## LiCaGaF6 (P312), (11-20) facet, 10.2 Å film
DFT-PBEsol results
CBM depth below vacuum: 3.20 eV

## stannite Cu2ZnSnS4, substitutional O impurity at the S site (O_S), 1 in 16
WC results
remark: doubtful: it includes the strain energy of another functional's geometry
ΔE_sub: -0.55 eV

## RuIrCuAl (P4mm)
DFT-HSE06 results
calculated electronic band gap: 0.00 eV

## Au3Cu (R-3m), (11-20) surface, 8.5 Å film
DFT-PBEsol results
work function φ: 5.01 eV

## HMnOCl (Cmc21), neutral Mn-on-Cl antisite, 32-atom cell
DFT-r2SCAN results
cell spin magnetic moment: 4 μB
largest on-site spin moment: 4.377 μB

## Sr2Pt3AgGe4 (C222), Si substituting for Ge (site 3 of 3), 1 in 12
DFT-r2SCAN results
DOS near EF (about ±0.4 eV): 0.424 states/eV per atom

## Ge5Si2 (Cm), neutral Si vacancy (site 2 of 4), 42-atom cell
DFT-HSE06 results
calculated largest eigenvalue gap in the neighborhood of the Fermi level: 0.352 eV
calculated energy separation between the highest filled and lowest empty states: 0.000 eV

## MgCe2Si2 (P4/mbm), substitutional Zn impurity at the Mg site (Zn_Mg), 1 in 6
DFT-PBEsol results
a-axis lattice constant: 7.172 Å
c: 4.274 Å
average distance from the impurity site to the 4 nearest atoms: 2.873 Å
relative change in volume per atom: -1.011 %

## AgAuCuSn (P3m1)
DFT-PBEsol results
formation energy per atom: 0.06 eV/atom

## ZrNbMoIr (F-43m), neutral Nb-on-Zr antisite defect (Nb_Zr), 32-atom cell
DFT-r2SCAN results
mean outward NN displacement Δr around the defect: -0.032 Å
maximum change in position of a host atom: 0.043 Å

## In3GaPSb3 (Cm), (010) facet, 6.6 Å film
DFT-r2SCAN results
γ_surf: 0.52 J m-2

## La2Au3Al4Ge (P-4m2), neutral vacant Al site (Va_Al) (site 2 of 3), 30-atom cell
DFT-r2SCAN results
mean outward NN displacement Δr around the defect: -0.027 Å
maximum change in position of a host atom: 0.107 Å

## CuCdGaS3 (Cm), (010) facet, 7.7 Å film
WC results
CBM depth below vacuum: 4.05 eV

## Ba2Ti6O13 (C2/m), La substituting for Ti (site 3 of 3), 1 in 12
DFT-PBEsol results
ΔE_sub: 0.39 eV

## LaCu4AsP2 (P4/nmm), neutral vacant As site (Va_As), 32-atom cell
DFT-PBEsol results
DOS near EF (about ±0.4 eV): 0.237 states/eV per atom

## AuSn (P4/mmm), (110) facet, 14.6 Å film
DFT-r2SCAN results
γ_surf: 0.43 J m-2

## Zr3Mn8Ga (P3m1), neutral Zr vacancy (next to 1 Ga, 12 Mn and 3 Zr), 36-atom cell
HISS results
DOS near EF (about ±0.4 eV): 0.409 states/eV per atom
spin polarization near the Fermi level: -17.90 %
largest on-site spin moment: 3.684 μB

## Li4Si2TeSe4S (Cm)
DFT-HSE06 results
directionally averaged hole effective mass (harmonic mean): 1.212 mₑ
alloy formation enthalpy from the Cmc21 parent compounds Li2SiSe2S and Li2SiTeSe2: 11.12 meV per atom

## VIr8Ni2 (C2/m), (100) surface, 19.5 Å film
vdW-DF2 results
work function φ: 4.50 eV

## MgCd5Se2Te4 (P3m1), substitutional Sb impurity at the Te site (Sb_Te) (site 3 of 4), 1 in 12
HLE17 results
remark: doubtful: the moment doesn't fit the electron count, so bands are partly filled on this k-mesh
cell spin magnetic moment: 0.847 μB
largest on-site spin moment: 0.226 μB

## Fe2CuCo2Pt4 (C2/m)
MACE-MPA-0 (machine-learned potential) results
compression modulus: 199 GPa

## NiAl2, (100) film, about 8 Å thick ({100} on the underlying tetragonal axes)
optB88-vdW results
DOS near EF (about ±0.2 eV): 0.323 states/eV per atom

## WAl4 (Cm), substitutional Ta impurity at the W site (Ta_W) (10-fold site), 1 in 6
r2SCAN+SOC results
remark: doubtful: it includes the strain energy of another functional's geometry
ΔE_sub: 0.14 eV

## TaRu2RhAl2 (P4mm)
DFT-PBEsol results
calculated electronic band gap: 0.00 eV